Task: estimate the r2SCAN+U+rVV10 result for MnTl<sub>2</sub>Br<sub>3</sub>F [Immm, No. 71].
Answer: average QTAIM atomic volume of Tl 30.7 Å³, average QTAIM atomic volume of Mn 11.3 Å³, average QTAIM atomic volume of Br 34.0 Å³ and average QTAIM atomic volume of F 15.4 Å³